## w-Al0.83Sc0.17N:In with In at 8.33% of cation sites, no applied stress, one SQS realization with cell contents Al36Sc8In4N48
DFT-HSE06 results
open-circuit longitudinal sound velocity along the c axis: 9.19 km s⁻¹

## wurtzite Al0.67Sc0.33N with Mg on 8.33% of the cation sites and Si on 8.33% of the cation sites, stress-free, one quasi-random Al24Sc16Si4Mg4N48 cell
DFT-PBEsol results
open-circuit longitudinal sound velocity along the c axis: 8.23 km s⁻¹